Computed values

## rutile SnO2 (space group P42/mnm)
rigid-ion Morse (force field) results
relative energy vs. the Pnma polymorph: -254.6 meV per atom

## cubic zirconia (space group Fm-3m)
DFT (r2SCAN) results
relative energy vs. the Pnma polymorph: -32.73 meV per atom

## hexagonal calcium hydride, input structure: Cmcm, No. 63
DFT (r2SCAN) results
relative energy vs. the Pnma polymorph: 60.92 meV per atom

## AgTlTe (space group P-6m2)
M06-SX results
remark: doubtful: it includes the strain energy of another functional's geometry
relative energy vs. the Pnma polymorph: 54.02 meV per atom